Within r²SCAN, In5P3Sb2 [I-4m2] is found to have a min. optical phonon freq. at Γ (imag. as negative) of 34.30 1/cm, a directionally averaged lattice thermal conductivity κL at 300 K of 10.24 W m⁻¹ K⁻¹, a κph(300 K) perpendicular to the c axis of 12.12 W m⁻¹ K⁻¹ and an average lattice thermal conductivity of the isotopically pure crystal at 300 K of 10.28 W m⁻¹ K⁻¹.
tetragonal Cu-Pt compound CuPt4 [I4/m, no. 87] (+1.6% biaxial strain in the (001) plane, other dimensions held) was studied in HSE, where its min. optical phonon freq. at Γ (imag. as negative) equals 99.74 1/cm.
tetragonal hafnium molybdenum nitride HfMoN [P4/nmm, no. 129] was studied in SG4, where its min. optical phonon freq. at Γ (imag. as negative) equals 124.8 1/cm.
tetragonal lithium silver aluminum sulfide LiAgAl2S4 [I-4, no. 82] was studied in HSE, where its min. optical phonon freq. at Γ (imag. as negative) equals 70.19 1/cm.
orthorhombic rubidium gold chloride Rb3AuCl2 [Immm, no. 71] was studied in r²SCAN, where its min. optical phonon freq. at Γ (imag. as negative) equals 39.28 1/cm.
orthorhombic strontium silver indium germanide SrAg2InGe [Imm2, no. 44] was studied in PET-OMat-S (machine-learned potential), where its min. optical phonon freq. at Γ (imag. as negative) equals 66.23 1/cm.
Within HSE, cubic Ti-Cu compound Ti3Cu [Pm-3n, no. 223] is found to have a min. optical phonon freq. at Γ (imag. as negative) of 124.5 1/cm.
Within PET-MAD-S 1.6 (machine-learned potential), TlSe-type InGaTe2 [I4/mcm] (+2% biaxial strain in the (110) plane, other dimensions held) is found to have a min. optical phonon freq. at Γ (imag. as negative) of -31.91 1/cm.
Within MACE-MPA-0 (machine-learned potential), rhombohedral Ti-Mo compound Ti3Mo2 [R-3m, no. 166] (+1% biaxial strain in the (0001) plane) is found to have a min. optical phonon freq. at Γ (imag. as negative) of 166.5 1/cm.
orthorhombic elemental gallium [Cmcm, no. 63] (at 12 GPa) was studied in HSE (remark: doubtful: it relaxed to a cell whose proportions differ from the given one's by over 8%), where its min. optical phonon freq. at Γ (imag. as negative) equals 48.89 1/cm.
Within PET-OMAD-S (machine-learned potential), Mg3Sr3As4P2 [P-62m] (remark: doubtful: the cells may differ in a second way, such as a distortion that only some of them made, so their differences needn't come from the stated change) is found to have a min. optical phonon freq. at Γ (imag. as negative) of 61.55 1/cm.
orthorhombic strontium cadmium oxide Sr2Cd3O5 [Immm, no. 71] (on the lattice of Sr2Zn3O5) was studied in r²SCAN, where its min. optical phonon freq. at Γ (imag. as negative) equals -289.5 1/cm.